Computed values

alpha-cristobalite SiO$_{2}$ (101) surface carrying 4.9 × 10¹⁴ single silanols/cm², band of the O-H stretch of weakly hydrogen-bonded OH bonded to Si (the higher in wavenumber of 2 such; one mode per cell) at the reacting site after the step Zn-O-H* + HfCl4 → Zn-O-HfCl3* + HCl (earlier: ZnMe2 binds at O-H and loses Me as CH4, then H2O replaces the grafted group's Me with OH, releasing CH4), computational cell 1.6 nm² in area by rev-vdW-DF2 (remark: not checked against measurements; the product may have lower forms) → IR intensity per cell with the field normal to the surface 2.4 km/mol
bare Si(001) slab with the (2×1) reconstruction, band of the wag of AsH2 bonded to Si (mixed with the antisymmetric Si-C stretch of CH bonded to three Si; skeletal bend at CH bonded to three Si; one mode per cell) at the reacting site after the step AsH3(g) → AsH2* + H* (at the two atoms of one dimer (bare Si and bare C)), computational cell 2.4 nm² in area by GGA-PBEsol (remark: not checked against measurements; the product may have lower forms; less sure, as it couples to atoms that were held) → IR intensity per cell with the field normal to the surface 1.0 km/mol
β-Si$_{3}$N$_{4}$(0001) with 6.0 NH$_{2}$/nm² and 6.0 NH/nm², band of the Si-N stretch of NH2 bonded to Hf and Si (one mode per cell) at the reacting site after the step N-H* + Hf(NMe2)4 → N-Hf(NMe2)3* + HNMe2, computational cell 1.5 nm² in area by GGA-PBEsol (remark: not checked against measurements; the product may have lower forms) → IR intensity per cell with the field normal to the surface 57 km/mol
adsorbate-free Mo(110), band of the C-H stretch of CH3 bonded to C (the higher in wavenumber of 2 such; one mode per cell) at the reacting site after the step ZnEt2 → ZnEt* + Et*, computational cell 1.1 nm² in area by rev-vdW-DF2 (remark: not checked against measurements; the product may have lower forms) → IR intensity per cell with the field normal to the surface 3.5 km/mol
aminated monoclinic HfO2(001), with 3.8 bridging NH2 and 3.8 bridging OH per nm², band of the Hf-Cl stretch of Cl bonded to Hf (the lower in wavenumber of 2 such; one mode per cell) at the reacting site after the step N-H* + HfCl4 → N-HfCl3* + HCl, 1.1 nm² cell by r2SCAN+rVV10 (remark: not checked against measurements; the product may have lower forms; less sure, as it couples to atoms that were held) → IR intensity per cell with the field normal to the surface 10 km/mol